HfTi2C (hafnium titanium carbide) [#65], (100) surface, 6.9 Å thick film by r2SCAN meta-GGA -> density of states within about 0.2 eV of the Fermi level 1.019 states/eV per atom